When Cu₂In (R3m, no. 160) (cell parameters taken from Ag₂In) is calculated with r2SCAN meta-GGA (remark: doubtful), the average Fermi velocity is 9.337 10⁵ m/s.
We ran PBEsol+D3(BJ) on Al₃Sn (Pm3̄m, no. 221) (remark: doubtful) and found that its average Fermi velocity is 10.62 10⁵ m/s.